Simulation summary

[r²SCAN+rVV10] selenium dioxide (SeO2) (P6_3/m, No. 176): bulk modulus = 21 GPa
[DD-RSH-CAM with spin-orbit coupling] ZnGa2ZrN4 (P3m1, No. 156): computed energy gap = 3.18 eV
[DFT (r2SCAN)] Ti3Mo5Rh2 (P4/mmm), (111) surface: vacuum work function = 4.27 eV
[hybrid DFT (HSE06)] Ca2TiGeO6 (R3, No. 146): computed energy gap = 5.04 eV
[hybrid DFT (HSE06)] Zn2InPS2 (Cmc21): computed energy gap = 2.54 eV
[DFT (r2SCAN)] Re8CuAl5 (P4/mmm, No. 123): formation enthalpy = -0.30 eV atom⁻¹
[r²SCAN+rVV10] beta-TeO2 (Pbca), (001) surface: surface energy per unit area = 0.23 J/m²
[DFT (r2SCAN)] Al2Ti2GeO9 (C2/c, No. 15): clamped-ion permittivity ε∞ computed with the r2SCAN functional = 4.73
[DFT (r2SCAN)] KZr5N6 (R-3m, No. 166) (remark: the magnetic order is undecided): magnetic moment per atom = 0.04 μB per atom
[r²SCAN+rVV10 with the gap of HSE06, with independent particles] Li2ZnSnTe4 (I-4, No. 82): optical constant k of the film at 248 nm = 1.86, 248 nm refractive index (RI) of the film = 2.79
[Boltzmann equation in PET-MAD, on a structure that the potential relaxed and DFT didn't, with Al's mass set to 69.7] ZnAlON (R3m, No. 160), temperature: 300, grain: 20, mass of: Al, mass: 69.7: direction-averaged lattice thermal conductivity κ_lat at 300 K from the phonon BTE with a machine learning potential and one element's atomic mass altered = 66.79 W/(m·K), largest principal value of the MLIP-BTE lattice thermal conductivity tensor at 300 K after mass substitution on one element = 69.53 W/(m·K), lattice thermal conductivity along the least conductive direction at 300 K (BTE, machine-learned potential, atomic mass of one element changed) = 61.33 W/(m·K), ratio of κph along the most conductive direction to that along the least conductive at 300 K with one element assigned a different mass (Boltzmann transport, ML force field) = 1.13, average κL at 300 K without isotope scattering (MLIP, BTE, one element's mass altered) = 71.72 W/(m·K), mean relative phonon linewidth at 300 K (BTE, machine-learning potential, one element's mass changed) = 0.70 %
[r²SCAN+rVV10] CsTaI6 (C2/c), (11-1) surface: surface energy per unit area = 0.16 J/m²
[DFT (r2SCAN)] CuZnAuI4 (I-4, No. 82): clamped-ion permittivity ε∞ computed with the r2SCAN functional = 5.52
[optB88-vdW] Tl3GeTe3 (R-3, No. 148): formation enthalpy = -0.21 eV atom⁻¹
[r²SCAN+rVV10] Ag2MgSnTe4 (I-4), (211) surface: surface energy per unit area = 0.45 J/m²
[DFT (r2SCAN)] Sr3UO6 (P21/c), (010) surface: surface energy per unit area = 1.05 J/m²
[DFT (r2SCAN)] TmFe6Al6 (Immm, No. 71): mean atomic volume = 14.0 Å³ per atom
[DFT (r2SCAN)] Mn2TiSi (Fm-3m, No. 225): formation enthalpy = -0.40 eV atom⁻¹
[DFT (r2SCAN)] LiBa4Ge2ON5 (P-1): density ρ = 5.49 g/cm^3, formation energy ΔEcp relative to the most competing phases = 36 meV/atom, cohesive energy of the solid = 4.38 eV atom⁻¹
[DFT (r2SCAN)] Ca2Zr3C2O3 (R-3m): density ρ = 5.38 g/cm^3, formation energy ΔEcp relative to the most competing phases = 12 meV/atom, cohesive energy of the solid = 6.79 eV atom⁻¹, density of states at the Fermi level = 0.13 per eV per atom
[phonons alone in r²SCAN, at 300 K] Sc6C2O2N (P-3m1, No. 164), spin-orbit: if heavy: phonon contribution to the electrical resistivity at 300 K = 28.85 μΩ cm, electronic mean free path ℓ at T = 300 K from r²SCAN, with any spin–orbit coupling correction included = 8.7 nm
[Boltzmann equation in the hybrid HSE06] SrLaBiTe (P4/mmm), temperature: 300: average lattice thermal conductivity at 300 K from the Boltzmann transport equation (HSE06) = 8.14 W/(m·K), lowest directional lattice thermal conductivity at 300 K from the Boltzmann transport equation with HSE06 = 7.52 W/(m·K), highest-to-lowest directional ratio of lattice thermal conductivity κl at 300 K obtained by solving the BTE with HSE06 = 1.12, mean frequency-normalised phonon linewidth at 300 K from HSE06 Boltzmann transport = 0.92 %, relative coherence contribution to the lattice thermal conductivity at 300 K (BTE, HSE06) = 0.76 %
[phonons at Γ and the response to a field (r²SCAN)] HgBe2Te3 (Fdd2, No. 43), temperature: 900, bands: hse06, carriers: holes, doping: 19: static dielectric constant εs (AMSET input) = 12.1, effective polar-mode energy Epo = 17 meV
[DFT-PBEsol] Mg2NiZnGe2 (P-4m2, No. 115): formation enthalpy = -0.26 eV atom⁻¹
[DFT (r2SCAN)] YTaNb2O6 (C2221): density ρ = 7.19 g/cm^3, formation energy ΔEcp relative to the most competing phases = 39 meV/atom, cohesive energy of the solid = 7.18 eV atom⁻¹
[r²SCAN, quasi-harmonic to first order] CaHf(BO3)2 (R-3): c-axis CTE at 300 K (r2SCAN) = 13.3 ppm/K
[r²SCAN+rVV10] Ge3Sb4Te3 (R3m, No. 160): mean atomic volume = 29.0 Å³ per atom
[DFT (r2SCAN)] Cd3Zn17O20 (Pm, No. 6): maximum directional lattice thermal conductivity at 300 K from the Boltzmann transport equation with r2SCAN = 13.94 W/(m·K)
[phonons at Γ and the response to a field (r²SCAN)] Li2HfTiIr2GeSi (P-4m2, No. 115), temperature: 900, bands: hse06, carriers: holes, doping: 19: static dielectric constant εs (AMSET input) = 27.2, effective polar-mode energy Epo = 32 meV
[DFT (r2SCAN)] LuHfN2 (P4/mmm, No. 123): lowest principal value of ρe-ph at 300 K from the r2SCAN functional = 12.28 μΩ cm, resistivity anisotropy ρ_max/ρ_min (r2SCAN) = 1.14, phonon contribution to the resistivity at 77 K (Ziman formula, r2SCAN meta-GGA) = 1.48 μΩ cm, temperature coefficient of the phonon-limited resistivity at 300 K in r2SCAN = 0.431 % per K, electron transport lifetime τtr at 300 K (Drude model, r2SCAN) = 8.0 fs, Drude plasma frequency calculated with r2SCAN = 6.77 eV
[DFT (r2SCAN)] MgFe2As2 (P-4m2, No. 115): formation enthalpy = -0.23 eV atom⁻¹
[r²SCAN, with HSE06's ε∞] YTiRuO6 (Pna2_1, No. 33): static dielectric constant = 39.2